intermetallic Fe$_2$ZnAl [I$\bar{4}$m2] by GGA-PBEsol -> magnetic moment per atom 1.04 μ_B/atom
intermetallic MnCuGa (11$\bar{2}$0) [P$\bar{6}$m2], thickness t = 4.1 Å by GGA-PBEsol -> magnetic moment per atom 1.12 μ_B/atom
CoAlF6 [R-3] by DFT-LDA -> magnetic moment per atom 0.50 μ_B/atom
PdCrO4 [I41md], (100) surface, 9.5 Å film by optB88-vdW -> magnetic moment per atom 0.18 μ_B/atom
MoGaO3 [C2/c] by HISS (remark: not the ground state) -> magnetic moment per atom 0.60 μ_B/atom
DyNiSi$_2$ (dysprosium nickel silicide) [Cmcm], (001) surface, thickness t = 3.9 Å by GGA-PBEsol (remark: not the ground state) -> magnetic moment per atom 1.18 μ_B/atom
Mn$_2$Ge (manganese germanide), (10$\bar{1}$0) surface slab, slab thickness of about 14 Å by BLYP -> magnetic moment per atom 1.54 μ_B/atom
intermetallic ZrTaRu, (110) surface slab, t ≈ 11 Å, outermost Ru atoms replaced with Co by HSE12s -> magnetic moment per atom 0.06 μ_B/atom
Mn2TiS4 [C2/m], (110) surface, 9.4 Å film by HSE -> magnetic moment per atom 1.33 μ_B/atom
intermetallic CrPt$_3$ (0001) [P6$_3$/mmc], thickness t = 4.5 Å by HSE (remark: doubtful: the cells may be in different spin or electronic states, so their differences needn't come from the stated change) -> magnetic moment per atom 0.85 μ_B/atom
Sr$_2$UCu$_2$S$_5$ (strontium uranium copper sulfide) [C2/m] by PBEsol+U -> magnetic moment per atom 0.20 μ_B/atom
ZrFe4Si2 [P42/mnm] by GGA-PBEsol -> magnetic moment per atom 0.43 μ_B/atom
HfTi$_2$VO$_8$ (hafnium titanium vanadium oxide) [Immm], (010) surface, thickness t = 9.8 Å by GGA-PBEsol -> magnetic moment per atom 0.08 μ_B/atom
intermetallic Mg$_4$FeRh$_5$ (101) [P4/mmm], thickness t = 12.0 Å by HSE (remark: doubtful) -> magnetic moment per atom 0.46 μ_B/atom
Ta2TiO6 [P42/mnm], (001) surface, 17.8 Å film by r²SCAN+rVV10 -> magnetic moment per atom 0.11 μ_B/atom
HfVS$_2$Se$_2$ [C2/m], 2D sheet, 2 layers thick by r²SCAN+D3(BJ) -> magnetic moment per atom 0.18 μ_B/atom